Computed values

| Crystal | Symmetry | Case | lab value | Method | Remark | Result |
|---|---|---|---|---|---|---|
| monoclinic GaNbS2Se2 | Pm, no. 6 | free-standing 2D crystal, 2-layer | - | HSE03 | - | theoretical band gap 0.20 eV |
| Al3P2As | Imm2 | (010) surface, 17.6 Å film | - | PBE0@PBE | - | electron affinity 4.04 eV |
| monoclinic LuTaO4 (lutetium tantalate) | P2/c, no. 13 | (001)-oriented surface, thickness t = 10.5 Å | - | DFT-PBE | - | surface energy 1.28 J/m² |
| orthorhombic Hf4CN3 | Cmmm, no. 65 | Zr_Hf defect (next to 2 C and 4 N), dopant: Zr, 12.5% | - | DFT (r2SCAN) | - | density of states within about 0.4 eV of the Fermi level 0.247 states/eV per atom |
| NbWMo2Se8 | P3m1 | - | - | PBE+D3(BJ) | - | density of states within about 0.4 eV of the Fermi level 0.218 states/eV per atom |
| monoclinic ordered Al0.625In0.125Ga0.25P0.25As0.75 | Pm, no. 6 | - | - | DFT (r2SCAN) | - | hole mass (harmonic mean over directions) 0.348 m_e |
| monoclinic MgZnCd4O6 | Cm, no. 8 | - | - | SevenNet-l3i5 (machine-learned potential) | - | formation energy -1.35 eV per atom |
| monoclinic ordered HfSnSe1.5S2.5 | Cm, no. 8 | - | - | B3LYP | doubtful: it includes the strain energy of another functional's geometry | energy of mixing from Sn4Se3S5 and Hf4Se3S5 in the Cm structure 32.00 meV/atom |
| trigonal TaSi3C4 (11-20) | P3m1, no. 156 | thickness t = 6.3 Å | - | DFT-PBE | - | theoretical band gap 0.52 eV |
| orthorhombic NaAuPb | Fmmm, no. 69 | - | - | DFT-PBEsol | - | lowest optical phonon at the zone centre (negative if imaginary) 29.24 cm⁻¹ |
| trigonal MgCd3Zn2O6 | P3m1, no. 156 | Cd_Zn (q = 0) defect (site 1 of 2), 36 atoms per supercell, pure elements as reference | - | DFT (r2SCAN) | - | formation energy 0.74 eV |
| NiO (nickel(II) oxide) | - | (001) surface slab, roughly 8 angstroms thick | - | WC | not the ground state; doubtful | work function 4.44 eV |
| Cu2Sb-type manganese aluminum germanide (100) | - | thickness t = 3.9 Å | - | DFT-PBEsol | - | net magnetic moment 1.00 μB per atom |
| tetragonal TaFePtNi | P4mm, no. 99 | - | - | DFT-PBEsol | - | density of states within about 0.4 eV of the Fermi level 0.940 states/eV per atom; spin polarisation near the Fermi level -39.78 %; largest spin moment on one atom 2.908 μB |
| titanium dioxide-II (010) | - | thickness t = 8.2 Å | TiO2 (rutile, P42/mnm): electron affinity = 3.9 eV (approximate) | DFT-PBEsol | - | electron affinity 4.55 eV |
| triclinic Zn12SeSTe10 | P1, no. 1 | - | - | DFT (r2SCAN) | - | hole mass (harmonic mean over directions) 0.285 m_e; energy of mixing from Zn6SeTe5 and Zn6STe5 in the C2 structure 0.205 meV/atom |
| ferroelectric orthorhombic hafnia (100) | - | thickness t = 5.2 Å | HfO2 (phase not stated): electron affinity = 2.5 eV | DFT-PBEsol | - | electron affinity 3.37 eV |
| rhombohedral Fe2O3 (iron(III) oxide) | R-3c, no. 167 | (0001)-oriented surface, thickness t = 8.9 Å | - | DFT-PBE | doubtful | shortest distance between two atoms 1.829 Å |
| Ga6Te3SeS2 | - | V_S (q = 0) defect in a sheet, 36 atoms per supercell | - | DFT-PBEsol | doubtful | ionization potential 5.39 eV |
| Ir | - | (111) film, about 11 Å thick | - | RPBE | - | density of states within about 0.2 eV of the Fermi level 1.171 states/eV per atom |
| trigonal ordered Cd0.5Zn0.5S | P3m1, no. 156 | - | - | HSE06@PBE | - | theoretical widest gap near the Fermi level 2.216 eV; theoretical gap between filled and empty levels 2.216 eV |
| C14 TaCo2 (10-10) | - | thickness t = 8.3 Å | - | r2SCAN+rVV10 | doubtful: it includes the strain energy of another functional's geometry | surface energy 3.22 J/m² |
| orthorhombic WMo2ReS8 | Pmm2, no. 25 | - | - | r2SCAN+D3(BJ) | - | lattice constant a 3.164 Å; lattice constant b 12.31 Å; lattice constant c 5.503 Å |
| cubic Ti2MoAl (110) | Fm-3m, no. 225 | thickness t = 4.4 Å | - | DFT (LDA) | doubtful: it includes the strain energy of another functional's geometry | surface energy 2.44 J/m² |
| Al6C3N2 | R-3m | neutral C vacancy (4-fold site), 33-atom cell | - | hybrid DFT (HSE06) | doubtful | theoretical widest gap near the Fermi level 1.306 eV; net spin moment of the cell 0.000 μB |
| beta-brass (CuZn) | Pm-3m, no. 221 | - | - | r2SCAN+D3(BJ) | - | density of states within about 0.2 eV of the Fermi level 0.241 states/eV per atom; mean Fermi velocity 13.34 10⁵ m/s |
| monoclinic BaSrZrRuO6 | Cm, no. 8 | - | - | DFT (r2SCAN) | doubtful: it includes the strain energy of another functional's geometry | formation energy -2.74 eV per atom |
| KMgP | P4/nmm | neutral Mg vacancy, 24-atom cell, from the pure elements | - | DFT (LDA) | doubtful: it includes the strain energy of another functional's geometry | formation energy 3.65 eV |
| trigonal Cd2HgSeTe2 (11-20) | P3m1, no. 156 | thickness t = 9.0 Å | - | HSEsol | - | theoretical band gap 1.75 eV |
| trigonal CuFeOSe (11-20) | P3m1, no. 156 | thickness t = 3.5 Å | - | revPBE | not the ground state | net magnetic moment 0.93 μB per atom |
| trigonal ZrSSe | P-3m1, no. 164 | free-standing 2D crystal, 1 layer thick | - | DFT (LDA) | - | cleavage energy 0.23 J/m² |
| monoclinic Nb2Se3 (010) | P21/m, no. 11 | thickness t = 6.9 Å | - | RPBE | - | density of states within about 0.2 eV of the Fermi level 0.453 states/eV per atom |